[hybrid DFT (HSE06)] magnesium manganese oxide (Mg4MnO5) [C2/m]: calculated bandgap = 4.1 eV
[hybrid DFT (HSE06)] cubic perovskite barium hafnium sulfide: calculated bandgap = 1.4 eV
[hybrid DFT (HSE06)] AlS [Pnnm]: calculated bandgap = 2.6 eV
[GW (G₀W₀@r2SCAN)] tungstenite (tungsten disulfide) [P6_3/mmc]: calculated bandgap = 1.6 eV [measured: band gap = 1.35 eV (indirect)]
[hybrid DFT (HSE06)] AgInMo2O8 [P-3m1]: calculated bandgap = 4.7 eV [measured: AgInMo2O8 (phase not stated): optical gap = 2.25 eV (powder, nanostructure, hydrothermal nanosheets, from absorption edge, UV-vis diffuse reflectance)]
[hybrid DFT (HSE06)] C32H32ClN4O4Ru2 [I-4]: calculated bandgap = 2.3 eV
[hybrid DFT (HSE06)] copper manganese gallium sulfide (CuMnGaS4) [P4_122]: calculated bandgap = 0.7 eV
[hybrid DFT (HSE06)] sodium actinium osmium oxide (NaAc2OsO6) [P2_1/c]: calculated bandgap = 2.6 eV
[GW (G₀W₀@r2SCAN)] zinc nickel oxide (ZnNiO2) [R-3m]: calculated bandgap = 3.0 eV
[DFT (r2SCAN)] CuPO3 [R-3]: calculated bandgap = 2.2 eV
[hybrid DFT (HSE06)] CeTiO3Cl [C2/m]: calculated bandgap = 2.6 eV
[hybrid DFT (HSE06)] Na7Y2(P3O10)(P2O7)2 [P2/c]: calculated bandgap = 6.8 eV